{"formula": "NaInGa₄Se₈", "sg": "#111", "case": "at the lattice parameters of CuInGa₄Se₈", "xc": "DFT (PBEsol)", "elastic tensor component C11 [GPa]": 72.04, "elastic tensor component C12 [GPa]": 55.19, "elastic tensor component C13 [GPa]": 34.30, "elastic tensor component C33 [GPa]": 40.78, "elastic tensor component C44 [GPa]": -15.79}
{"formula": "Zn₂SeTe", "sg": "#160", "case": "R3m-type order, 12% pairs of dissimilar atoms", "xc": "DFT (PBEsol)", "cell volume per atom [Å3/atom]": 25.1}
{"formula": "CaMnPH", "sg": "P63mc", "case": "on the lattice of CaCdPH", "xc": "AM05", "calculated Eg [eV]": 0.00}
{"formula": "PdSn₃", "sg": "#64", "case": "(001) plane strained biaxially by +1%, remaining dimensions unchanged", "xc": "DFT (r2SCAN)", "mean nearest-neighbour distance [Å]": 2.827, "shortest bond length from Pd to its first coordination sphere [Å]": 2.814, "d_max from Pd to its first coordination shell [Å]": 2.965}
{"formula": "NiPtAl₁₂", "sg": "#2", "xc": "vdW-DF", "density of states N(E) averaged over approximately EF ± 0.4 eV [states/eV per atom]": 0.358}
{"formula": "Fe2CuAlC", "sg": "P4/mmm", "xc": "DFT-LDA", "remark": "without LO-TO splitting", "ω_max(Γ) [1/cm]": 739}
{"formula": "SnSi₃C₂Ge₂", "sg": "#115", "xc": "DFT (PBEsol)", "calculated Eg [eV]": 0.00}
{"formula": "C₂H₆Zn", "sg": "#14", "case": "external pressure of 8 GPa", "xc": "GW (G0W0@r2SCAN)", "calculated Eg [eV]": 5.64}
{"formula": "InB₄P₄Sb", "sg": "#44", "xc": "MACE-MPA-0 (machine-learned potential)", "remark": "without LO-TO splitting", "ω_max(Γ) [1/cm]": 523}
{"formula": "Pb₃CdSe₄", "sg": "#139", "case": "external pressure of 2 GPa", "xc": "DFT (r2SCAN)", "calculated Eg [eV]": 0.15}
{"formula": "manganese carbodiimide", "sg": "#194", "xc": "hybrid DFT (HSE06)", "remark": "not the ground state", "cell volume per atom [Å3/atom]": 11.8}
{"formula": "Ti2Sn", "sg": "P63/mmc", "case": "+3% uniaxial strain along [11-20], other dimensions held", "xc": "r2SCAN+rVV10", "calculated Eg [eV]": 0.00}